Calculated properties

SevenNet-l3i5 (machine-learned potential) predicts that Sc₃S₄ (C2/m) has a GH of 35.03 GPa, a Hill-averaged Young's modulus of 87.42 GPa, a νH of 0.248, a polycrystalline longitudinal sound velocity of 5.855 km s⁻¹, a S-wave velocity of the polycrystalline material of 3.390 km s⁻¹ and a Debye temperature derived from elastic moduli of 409.5 K.
SevenNet-l3i5 (machine-learned potential) gives AlGa₂PSb₂ (I-4m2) a GH of 26.41 GPa, a Hill-averaged Young's modulus of 68.75 GPa, a C11 of 94.32 GPa, a C12 of 34.31 GPa, a C13 of 44.96 GPa and a C33 of 82.69 GPa.